Computed values

| Compound | Space group | Case | Functional | Remark | Result |
|---|---|---|---|---|---|
| Ta2GaC MAX phase | P63/mmc | Pb substituting for Ta, 1 in 16 | optB86b-vdW | doubtful: it includes the strain energy of another functional's geometry | substitution energy 5.10 eV |
| Fr2ZnCdSbAs | Cm | - | DFT-PBEsol | - | formation enthalpy -0.31 eV per atom |
| Co2Cu5 | I4/mmm | - | MEAM (force field) | - | stiffness matrix element C44 75.86 GPa; ν (Hill average) 0.333; longitudinal sound velocity vl (polycrystalline) 5.077 km/s; polycrystalline shear wave velocity 2.538 km/s; θD from the mean sound velocity 374.1 K |
| GdPdSb | P63mc | (10-10) surface plane, 7.9 Å thick | DFT (r2SCAN) | - | largest local spin magnetic moment μ_spin 7.104 μ_B |
| Ag3VSe4 | P-43m | - | SevenNet-l3i5 (machine-learned potential) | - | Hill shear modulus 4.34 GPa; polycrystalline Young's modulus (Hill) 11.99 GPa; stiffness matrix element C11 21.84 GPa; stiffness matrix element C12 14.36 GPa; stiffness matrix element C44 4.80 GPa; frequency of the highest optical mode at Γ in the computed cell 314.4 1/cm |
| TiZn3 | P63/mmc | (0001) surface plane, 8.5 Å thick | DFT (LDA) | doubtful: it includes the strain energy of another functional's geometry | surface formation energy 1.75 J m-2 |
| In3BNP3 | Cm | - | TPSS | doubtful: the gap is so narrow that the bands may be inverted | hole eff. mass (directional harmonic avg.) 0.314 m_0 |
| Mg5AuZn2 | Fmmm | neutral Mg-site vacancy (6-fold site), pure-element reservoirs, 32-atom supercell | PET-MAD-S 1.6 (machine-learned potential) | - | formation enthalpy 0.83 eV |
| YZnNiGe2 | I-4m2 | (100) surface plane, 8.0 Å thick | hybrid DFT (HSE06) | - | vacuum work function 4.07 eV |
| Au2FeCoF12 | P-1 | - | r2SCAN+rVV10 | - | avg. distance from Fe to its 2 NNs 1.807 Å |
| Zn7S4Se3 | R3 | P-for-Se substitution, substitution level 1/6 | DFT (r2SCAN) | - | substitution energy 2.31 eV |
| CaP3 | C2/m | (110) surface plane, 10.6 Å thick | DFT (r2SCAN) | - | avg. NN distance rNN 2.354 Å; film thickness t from the outermost nuclear positions 9.524 Å; minimum interatomic distance 2.123 Å |